- bare W(110) versus AlN(0001), with NH2 on three in four of the top Al atoms and NH3 on the rest, initial uptake of tetrakis(dimethylamido)hafnium after the inhibitor acetic acid (100 Pa; a full layer wherever it stays), at 10 Pa precursor: transition-state theory on r²SCAN+rVV10 (no better than guessing on published processes) (remark: this method missed its lab check on sticking probabilities; first steps on ideal surfaces, not a film's selectivity; this approach missed its lab check on selectivity; uptake on W(110) is rough) base-10 logarithm of the uptake rate on W(110) relative to AlN at 150 °C -25.5, base-10 logarithm of the uptake rate on W(110) relative to AlN at 250 °C -21.1, base-10 logarithm of the uptake rate on W(110) relative to AlN at 350 °C -18.1